Computed values

Compound & Symmetry & System & Functional & Remark & Result \\
\hline
Co$_{2}$AlGe & Fm-3m & neutral V$_{\mathrm{Co}}$ center & r²SCAN with the RPA's correction & - & formation energy of a neutral Co vacancy including the random phase approximation correction 0.24 eV \\
AgVTeO5 & P21/c & - & r²SCAN+rVV10 & - & shear modulus μ 21 GPa; E-modulus 56 GPa \\
Lu$_{5}$GaTe$_{4}$ & I4/m & - & r2SCAN meta-GGA & - & net magnetic moment μ 0.00 μB per atom \\
K$_{15}$MgSc$_{2}$In$_{13}$SnO$_{32}$ & Cm & - & r2SCAN meta-GGA & - & enthalpy of formation -1.96 eV atom⁻¹ \\
Na$_{8}$SrZnW$_{2}$N$_{8}$ & P1 & (100)-oriented surface & r2SCAN meta-GGA & perhaps lowered by a distortion & surface formation energy 0.39 J/m² \\
AlN & Pbam & - & r2SCAN meta-GGA & - & net magnetic moment μ 0.00 μB per atom \\
Sr$_{2}$Ni$_{2}$Zn & P-3m1 & - & r²SCAN+rVV10 & - & shear modulus μ 15 GPa; E-modulus 40 GPa \\
KSc(CO$_{3}$)$_{2}$ & I-42d & (101)-oriented surface & r2SCAN meta-GGA & may be polar & surface formation energy 1.04 J/m² \\
GeV$_{2}$O$_{7}$ & P-42$_{1}$m & - & r2SCAN meta-GGA & - & shear modulus μ 23 GPa; E-modulus 59 GPa \\
cubic SrTaO$_{3}$ & - & - & r²SCAN+rVV10 & - & ρ 8.08 g/cm³; energy relative to the most stable decomposition products 69 meV per atom; cohesive energy 6.95 eV atom⁻¹; total DOS at the Fermi energy 0.22 per eV per atom \\
ThRuGaH$_{2}$ & P6$_{3}$/mmc & (10-12)-oriented surface & r2SCAN meta-GGA & - & E$_{vac}$ − E$_{F}$ 3.88 eV \\
Lu2CuGa3 & P3m1 & (10-12) surface & r2SCAN meta-GGA & - & surface formation energy 1.36 J/m² \\
Ta3C2S2 & P-3m1 & (0001) surface & the study of adsorption in HSE06 (starting from r²SCAN's structures) & - & H adsorption energy (HSE06) 0.38 eV \\
AgUO$_{2}$(BO$_{3}$) & Pbcm & - & r2SCAN meta-GGA & - & enthalpy of formation -2.49 eV atom⁻¹ \\
CuNiAsO4 & Cmcm & - & r²SCAN+U & - & bulk elastic modulus 140 GPa \\
IrIn$_{3}$ & Cmcm & - & r2SCAN meta-GGA & - & ρ 10.66 g/cm³; energy relative to the most stable decomposition products 26 meV per atom; cohesive energy 3.82 eV atom⁻¹; total DOS at the Fermi energy 0.34 per eV per atom \\
GeNb$_{2}$Te$_{4}$ & P-1 & - & r²SCAN+rVV10 & - & net magnetic moment μ 0.00 μB per atom \\
Ho$_{2}$Cu$_{3}$ScO$_{6}$ & P6$_{3}$/mcm & - & HSE06 hybrid DFT & 4f levels left out & computed direct band gap 3.93 eV \\
GaVSiO$_{5}$ & Pnma & - & r2SCAN meta-GGA & - & maximum on-site magnetic moment 1.50 μ_B; saturation magnetization 0.00 T; ferromagnetic stabilization energy relative to the lowest competing magnetic order -34 meV per magnetic atom \\
Zr$_{2}$Ge$_{2}$SbTe & P4/nmm & - & r2SCAN meta-GGA & - & bulk elastic modulus 53 GPa \\
Na$_{3}$Ni$_{2}$TaO$_{6}$ & C2/m & - & r²SCAN+U+rVV10, without spin-orbit coupling, over all directions & - & conduction-band effective mass 3.33 m₀ \\
Cs2CuAlCl2F4 & P21/m & - & derived from HSE06, and from the study of self-trapping (r²SCAN, with the carrier's self-interaction removed), with any spin-orbit correction & - & computed E$_{g}$ (incl. any SOC shift) − STH level depth 1.28 eV \\
BaBi$_{4}$Ti$_{4}$O$_{15}$ & Cmc2$_{1}$ & - & r2SCAN meta-GGA & - & volume per atom 13.1 Å³/atom \\
LiScZr$_{2}$N$_{4}$ & R-3m & - & r2SCAN meta-GGA & - & volume per atom 11.7 Å³/atom \\